compound & symmetry & theory & volume [Å³/atom] \\
\hline
NbPd & Pnma & r2SCAN meta-GGA & 16.5 \\